When a 5-layer stack of WS2 in AbA BcB CaC BcB CaC stacking (sites lettered from the bottom, anions in capitals) is calculated with r²SCAN+rVV10 (remark: not checked against measurements), the energy of the conduction band bottom at K with the top-side vacuum level set to zero is -4.096 eV, the fraction of the CBM probability density in layer 1 from the bottom is 100 %, the fraction of the CBM probability density in layer 2 from the bottom is 0.00 %, the fraction of the CBM probability density in layer 3 from the bottom is 0.00 %, the fraction of the CBM probability density in layer 4 from the bottom is 0.00 % and the fraction of the CBM probability density in layer 5 from the bottom is 0.00 %. When a 5-layer stack of WSe2 in AbA BcB CaC BcB AbA stacking (atomic planes listed from the bottom, A/B/C for anions and a/b/c for cations) is calculated with r²SCAN+rVV10 (remark: not checked against measurements), the CB edge position (0.56 of the way from the zone centre to K) vs. top vacuum level is -3.753 eV, the fraction of the CBM probability density in layer 1 from the bottom is 13 %, the fraction of the CBM probability density in layer 2 from the bottom is 25 %, the fraction of the CBM probability density in layer 3 from the bottom is 24 %, the fraction of the CBM probability density in layer 4 from the bottom is 25 % and the fraction of the CBM probability density in layer 5 from the bottom is 13 %.